Simulation summary

1. PdFe2Co (P3m1), on the lattice of MnFe2Co: DFT-PBEsol (remark: doubtful) mean distance to the nearest neighbour 2.307 Å, mean distance from the Pd site to its 12 nearest neighbours 2.473 Å
2. Cs3Cl2Br (Immm), -3.6% uniaxial strain along [100], other dimensions held: DFT-PBEsol (remark: without LO-TO splitting) top optical phonon 129 cm-1
3. Ge2CO6 (C222): DFT (LDA) volume 12.5 Å³/atom
4. VNbMo2O10 (P4mm): DFT-PBE volume 14.6 Å³/atom
5. PtNi3Ge2Si2 (Pm): WC theoretical band gap 0.00 eV
6. Ge3Si3N8 (C2), -3% uniaxial strain along [001]: DFT-PBEsol energy relative to the unstrained cell 5.811 meV/atom, uniaxial stress, positive in tension -5.648 GPa
7. CaIn (Pm-3m), +1% uniaxial strain along [111]: DFT-PBE theoretical band gap 0.00 eV
8. SbF5 (P63/mmc): HSE06@PBE theoretical smallest direct gap 6.598 eV
9. MnFeB2 (P21/m): MACE-MPA-0 (machine-learned potential) volume 7.8 Å³/atom
10. Zn5SeTe4 (Imm2): DFT-r2SCAN mean electron mass 0.12 m_e
11. K3Na3NiO4 (P63mc): PBE+U largest spin moment on one atom 1.760 μB
12. wurtzite BP, +1% biaxial strain in the (0001) plane, other dimensions held: DFT (LDA) lowest optical phonon at the zone centre (negative if imaginary) 216.9 cm⁻¹
13. BiCuCoSn (P3m1): PET-OMat-S (machine-learned potential) bulk modulus 81 GPa
14. Fe2CoPdNi4 (Pmmm), -0.75% uniaxial strain along [010]: DFT-PBEsol density of states within about 0.2 eV of the Fermi level 0.689 states/eV per atom, spin polarisation near the Fermi level -57.46 %, largest spin moment on one atom 2.838 μB, energy relative to the unstrained cell 0.406 meV/atom, uniaxial stress, positive in tension -1.536 GPa
15. MgCd3Zn2Te6 (P3m1), +2% biaxial strain in the (0001) plane: PBE0@PBE theoretical smallest direct gap 2.427 eV
16. AuAlO2 (R3m), at 4.5 GPa: DFT-PBE volume 11.1 Å³/atom
17. Pd3Ni3Mn2N2 (P4mm), on the lattice of Pd3Ni3Zn2N2: DFT-r2SCAN net moment 1.03 μB/atom
18. Hg3S2Se (C2), +2% biaxial strain in the (001) plane, other dimensions held: PBE+D3 theoretical smallest direct gap 1.059 eV
19. TiPSe3, 2D form, on the lattice of TiPS3: DFT-PBEsol (remark: doubtful) density of states at the Fermi level 0.573 states/eV per atom, spin polarisation near the Fermi level -10.06 %, largest spin moment on one atom 0.466 μB
20. SnSi3O8 (P2/m), -0.8% biaxial strain in the (001) plane: rigid-ion Morse (force field) volume 9.1 Å³/atom
21. AgHf2Sb3 (P-4m2): PET-OMat-S (machine-learned potential) (remark: without LO-TO splitting) top optical phonon 165 cm-1
22. CdGeO2 (Pnma): DFT (LDA) volume 14.3 Å³/atom
23. TaNb5AsP5 (Cm), +0.75% shear strain between [001] and [010]: PET-MAD-S 1.6 (machine-learned potential) energy relative to the unstrained cell 0.448 meV/atom, shear stress 1.148 GPa
24. Ba2ZrSnO6 (P4/mmm): AM05 energy of formation -2.85 eV/atom